Computed values

Q: What does DD-r²SCAN give for a Rh-for-Ge substitution (RhGe) in tetragonal GeO2 (most stable configuration of each charge state) (remark: the supercell may bias an open shell's anisotropy; not checked against measurements)?
A: The lowest principal value of the elastic dipole (positive if it expands the crystal) (charge +1, Fermi level at the valence band top) is 3.8 eV, the middle principal value of the elastic dipole (positive if it expands the crystal) (charge +1, Fermi level at the valence band top) is 6.0 eV and the highest principal value of the elastic dipole (positive if it expands the crystal) (charge +1, Fermi level at the valence band top) is 10.1 eV.

Task: estimate the r2SCAN result for a C–S defect pair (CN–SN) in wurtzite AlN (P63mc) (most stable configuration of each charge state) (remark: not checked against measurements).
Answer: lowest principal value of the elastic dipole (positive if it expands the crystal) (charge +1, Fermi level at the valence band top) 16.5 eV, middle principal value of the elastic dipole (positive if it expands the crystal) (charge +1, Fermi level at the valence band top) 20.2 eV and highest principal value of the elastic dipole (positive if it expands the crystal) (charge +1, Fermi level at the valence band top) 25.0 eV

Q: What does r2SCAN give for the Br interstitial (Br_{i}) in hexagonal La2O3 (P-3m1) (at the global minimum of its migration energy profile) (remark: not checked against measurements)?
A: The lowest principal value of the elastic dipole (positive if it expands the crystal) (charge -1, Fermi level at the valence band top) is 27.4 eV, the middle principal value of the elastic dipole (positive if it expands the crystal) (charge -1, Fermi level at the valence band top) is 29.4 eV and the highest principal value of the elastic dipole (positive if it expands the crystal) (charge -1, Fermi level at the valence band top) is 33.9 eV.

Task: estimate the HSE06 result for the Ta interstitial (Ta_{i}) in zircon-type HfSiO4 (at the global minimum of its migration energy profile) (remark: a rival form or path lies close; the supercell may bias an open shell's anisotropy; not checked against measurements).
Answer: lowest principal value of the elastic dipole (positive if it expands the crystal) (charge +2, Fermi level at the valence band top) 13.9 eV, middle principal value of the elastic dipole (positive if it expands the crystal) (charge +2, Fermi level at the valence band top) 15.5 eV and highest principal value of the elastic dipole (positive if it expands the crystal) (charge +2, Fermi level at the valence band top) 32.7 eV

Task: estimate the DD-r²SCAN result for an Al–Ta defect pair (AlZr–TaHf) in ordered Hf0.5Zr0.5O2 (Pc) (alloy with ordered site occupancies, energetically preferred defect structure taken separately for each charge) (remark: not checked against measurements).
Answer: lowest principal value of the elastic dipole (positive if it expands the crystal) (charge 0) -17.3 eV, middle principal value of the elastic dipole (positive if it expands the crystal) (charge 0) -11.7 eV and highest principal value of the elastic dipole (positive if it expands the crystal) (charge 0) -0.3 eV

Q: What does r2SCAN give for a Be–Ca defect pair (BeGa–CaGa) in monoclinic Ga2O3 (most stable configuration of each charge state) (remark: the pair may not be bound; not checked against measurements)?
A: The lowest principal value of the elastic dipole (positive if it expands the crystal) (charge -2, Fermi level at the valence band top) is 4.1 eV, the middle principal value of the elastic dipole (positive if it expands the crystal) (charge -2, Fermi level at the valence band top) is 7.4 eV and the highest principal value of the elastic dipole (positive if it expands the crystal) (charge -2, Fermi level at the valence band top) is 8.3 eV.

Task: estimate the HSE06 result for a C–C defect pair (CB–CN) in c-BN (most stable configuration of each charge state) (remark: not checked against measurements).
Answer: lowest principal value of the elastic dipole (positive if it expands the crystal) (charge 0) 0.3 eV, middle principal value of the elastic dipole (positive if it expands the crystal) (charge 0) 0.6 eV and highest principal value of the elastic dipole (positive if it expands the crystal) (charge 0) 0.6 eV

Q: What does DD-r²SCAN give for a Ga–O defect pair (GaAs–OAs) in zinc blende GaAs (F-43m) (most stable configuration of each charge state) (remark: the spin is unsure)?
A: The lowest principal value of the elastic dipole (positive if it expands the crystal) (charge +1, Fermi level at the valence band top) is -15.1 eV, the middle principal value of the elastic dipole (positive if it expands the crystal) (charge +1, Fermi level at the valence band top) is -5.7 eV and the highest principal value of the elastic dipole (positive if it expands the crystal) (charge +1, Fermi level at the valence band top) is 8.2 eV.